We ran PBE0-D3(BJ)//ωB97X-D3(BJ) on the gas-phase ion-pair formation e⁻ + Cr(CO)5(SMe2) → Cr(CO)4(SMe2)⁻ + CO⁺ + e⁻ (remark: not checked against measurements) and found that its thermodynamic energy threshold E_thr at 0 K is 14.24 eV.

We ran HSE06 on r2SCAN geometries on amorphous LaAlO3 with one added W atom (charge +4, mean over cells) (remark: not checked against measurements; a learned potential made the glass; a lower path may be missing) and found that its migration energy barrier to a distance of 10 Å, referenced to the lowest site is 3.54 eV.